{"compound": "CaYMg4", "space_group": "F-43m", "method": "DFT (r2SCAN)", "remark": "metallic, and in good metals electrons carry most of the heat", "bulk over shear modulus": 1.54, "longitudinal sound speed [km/s]": 5.53, "transverse sound speed [km/s]": 3.26, "mean sound speed [km/s]": 3.61, "Debye temperature [K]": 359, "minimum lattice thermal conductivity [W/(m K)]": 0.75}